Computed values

| formula | system | method | remark | log10 k (k in s⁻¹) at 200 °C | log10 k (k in s⁻¹) at 300 °C | log10 k (k in s⁻¹) at 400 °C |
|---|---|---|---|---|---|---|
| inward P diffusion at Mo(110) | P areal density 1.8 nm⁻², initial state: most stable surface site, final state: most stable subsurface site no deeper than 2.15 Å | r2SCAN+rVV10 + harmonic transition-state theory on rescaled rev-vdW-DF2 geometries and vibrations | not checked against measurements; the saddle leads to a state with a displaced host atom | -60.5 | -47.7 | -38.8 |